Simulation summary

added La atom in a-Zn₂SiO₄, EF = E_CBM − Eg/2 by r²SCAN+rVV10 on r²SCAN geometries (remark: not checked against measurements; a learned potential made the glass) -> most stable charge state 3 e